Simulation summary

When a two-dimensional (2D) nanosheet of antimony sulfide (Sb₂S₃) is calculated with HSE06+D3(BJ), the VBM depth below vacuum is 5.70 eV.

We ran DFT (PBE) on the (10-11) surface of ilmenite-type NaNbO3 [R-3] (8.9 Å film) and found that its VBM depth below vacuum is 6.41 eV.

When a (010) slab of zinc germanium nitride (ZnGeN₂) [P2₁/c] (15.9 Å slab) is calculated with DFT (LDA), the VBM depth below vacuum is 6.18 eV.

When a (110) slab of vacancy-ordered double perovskite cesium hexabromoplatinate (3.8 Å slab) is calculated with DFT (PBEsol), the VBM depth below vacuum is 6.26 eV.